First-principles data

r²SCAN+rVV10 gives WF6 adsorbed at the fluorinated (10-10) face of wurtzite ZnO, 11.9 F per square nanometre (molecular adsorption, coverage 0.75 nm⁻²) (remark: the surface is metastable, as it has a lower form; at best metastable, as a reacted form is lower in r2SCAN+rVV10; a bond of the surface opens) a shortest bond from adsorbate F to surface Zn of 1.98 Å, a shortest bond from adsorbate W to surface O of 1.86 Å and a largest change in d(W–F) from the free to the adsorbed molecule of 0.140 Å.